Simulation summary

At the TASK level, an O vacancy with added 2 F near the interface of amorphous SiO2 on amorphous InGaZnO4 (0.8 Å into the amorphous InGaZnO4 from interface 1) (remark: one site in one model; includes a wider rearrangement of the stack; the same calculation in HSE06 missed its lab check) shows a transition level above valence band of amorphous InGaZnO4 (+2/0) of 0.03 eV.
According to TASK, defect complex of N_O and F near the interface of amorphous Al2O3 on amorphous InGaZnO4 (depth in a-InGaZnO4 = 2.5 Å, relative to interface 1) (remark: one site in one model; the glass itself may hold the carrier; includes a wider rearrangement of the stack; an unsure charge correction; the same calculation in HSE06 missed its lab check) has a transition level above valence band of amorphous InGaZnO4 (+1/-2) of 0.73 eV.